Simulation summary

Within r2SCAN+rVV10 on r2SCAN geometries, an isolated Ir atom dissolved in a-SiO₂ (OH:Si = 1:6) (charge state +1, EF at midgap, averaged over the lowest-energy site of each cell) (remark: not checked against measurements; the glass is a bond-switching model; the glass settled further in some cells) is found to have a solution energy with bulk iridium as the reference state of 4.78 eV and a solution energy relative to a free Ir atom of -2.80 eV.

Ordered Pb-for-Ru substitution (1 per 16 Ru sites) in ruthenium [P6₃/mmc, hexagonal] (charge-neutral Ru₁₅Pb cell with P6̄m2 symmetry, under [0001] uniaxial tensile stress, remaining stresses zero) was studied in r²SCAN (remark: run without spin, though a magnetic state lies lower at the highest stress), where its true tensile stress at 12.5% strain equals 28.3 GPa, its true tensile stress at 15% strain equals 27.7 GPa and its true tensile stress at 17.5% strain equals 26.5 GPa.

Ca on Al's site next to N on O's site in α-Al2O3 [R-3c] (charge +1, spin 1/2, about C1 symmetry, nucleus: Ca with 5 O at 2.09 to 2.50 Å and 1 N at 2.40 Å, part of the defect, 2.4 Å from the atom with the most spin) was studied in HSE06 (remark: this charge is never the stable one; the isotropic part lacks core polarization), where its ⁴³Ca hyperfine tensor eigenvalue of smallest absolute value equals 0.97 MHz, its intermediate-magnitude principal value of the ⁴³Ca hyperfine tensor equals 1.33 MHz and its ⁴³Ca hyperfine tensor eigenvalue of largest absolute value equals 1.49 MHz.

Within ωB97X-D3(BJ), the reactant complex of the gas-phase protolysis Sc(N(CH3)2)3 + HI → Sc(N(CH3)2)2I + HN(CH3)2 (singlet) is found to have an entropy relative to the separated reactants at 298 K and 1 bar of -130.4 J/(mol K) and a sum of Hirshfeld atomic charges Σq over the fragment from reactant 1 of -0.22 e.

A top Cd atom (originally bonded to 7 F) carrying 1 OCH3 (the surface has 1 F fewer) on CdF2(111) (1.50 nm² cell) was studied in r2SCAN+rVV10 (remark: a state may be metastable), where its QTAIM charge of the Cd atom equals 1.49 e, its Q_Bader(ligands, total) equals -0.63 e, its displacement of the Cd atom toward the vacuum equals 0.00 Å, its shortest cadmium–surface bond length equals 2.32 Å and its residual coordination number of the Cd atom to the surface equals 6.

the intermediate in the aqueous cleavage of the Si-O bond of Si(CH3)(OH)2-OSiH3 (a cluster model of a low-k organosilicate) by HF (no further explicit waters, etchant at 1 mol/L, associative path; at this point: adduct) was studied in B3LYP-D4/C-PCM, where its interatomic distance r(Si-O) for the bond to the departing group equals 1.728 Å, its interatomic distance between Si and F in the new bond equals 1.711 Å and its ∠(new ligand–central atom–leaving group) equals 162 deg.

Within RPBE, an isolated Al adatom on W(110) with a 0.5 ML (2×1) overlayer of O occupying threefold hollow sites (allowing chemical reaction with the surface) (remark: the same calculation in r2SCAN+rVV10 missed its lab check; it reacts with the surface, and a lower structure may well be missing) is found to have a binding energy relative to the free atom (positive = bound) of 2.68 eV.

The Bi-B pair (Bi(Ge)–B(Ge)) in alpha-germanium (at the measured lattice, charge 0, C3v symmetry, local vibrational mode: the highest of 2, 2-fold degenerate) was studied in PBEsol, where its harmonic frequency calculated in the 64-atom host supercell with one k-point equals 538 1/cm.

Within optB86b-vdW on r2SCAN geometries, Ga migration by the vacancy mechanism in Ni2Si [Pnma] (on Ni's site, paired with a vacancy of Ni, axes b < a < c) (remark: not checked against measurements) is found to have a binding energy of the solute–vacancy pair (positive values mean binding) of 0.24 eV.

The etch reaction CoCl2(s) + Hdmae(g) → CoCl(dmae)(g) + HCl(g) (dmae = 2-dimethylaminoethoxide) of bulk CoCl2 [R-3m] was studied in rev-vdW-DF2//r2SCAN+rVV10 (remark: only r2SCAN+rVV10 has a lab check's verdict; its electronic state is in doubt), where its net reaction energy per atom removed equals 1.75 eV.

Within HSE06, Zr-site Os (Os(Zr)) in monoclinic zirconia [P2₁/c, monoclinic] (charge +3, spin 1/2, about C1 symmetry, nucleus: Os with 7 O at 1.82 to 2.20 Å, part of the defect and with the most spin) (remark: transition-metal guests' couplings missed their lab check; much of the isotropic part may be the PAW potential's error; the PAW potential made test molecules' isotropic parts too large; the orbital term is left out, and may be large; the isotropic part lacks core polarization; in a test radical the isotropic part was over 25% off the all-electron value) is found to have a principal value of A(¹⁸⁹Os) with the smallest absolute value of -134 MHz, a ¹⁸⁹Os A-tensor principal component (middle by magnitude) of -344 MHz and a ¹⁸⁹Os HFC tensor eigenvalue with the largest absolute value of -402 MHz.

Within RPBE, an individual Sn adatom at the Rh(111) B-step with triangular microfacets (remark: the same calculation in r2SCAN+rVV10 missed its lab check on barriers) is found to have a hopping activation energy on the upper side of the step, on the terrace of 0.115 eV, an activation energy for adatom hopping along the foot of the step of 0.377 eV, an activation energy for hopping down over the step edge, starting at the upper edge of 0.485 eV, a saddle-point energy for hopping down the step relative to the terrace-diffusion saddle point of 0.456 eV, an activation energy for step descent via the exchange mechanism, starting at the upper edge of 0.557 eV and an ESB for descent by exchange (descent transition state relative to terrace transition state) of 0.527 eV.